Simulation summary

* CdGa3 (P4/mmm): PBEsol lowest zone-center optical phonon frequency (negative if imaginary) 55.12 1/cm
* CuAuCs$_{4}$As$_{2}$ (C2/m), under an applied pressure of 8 GPa: r2SCAN lowest zone-center optical phonon frequency (negative if imaginary) 57.80 1/cm
* Pd$_{2}$Pt (Cmcm), uniaxial strain ε = -4.5% along [001]: PET-OMat-S (machine-learned potential) lowest zone-center optical phonon frequency (negative if imaginary) 85.20 1/cm
* Sc$_{3}$La$_{2}$P$_{4}$As (Imm2): PBEsol lowest zone-center optical phonon frequency (negative if imaginary) 54.85 1/cm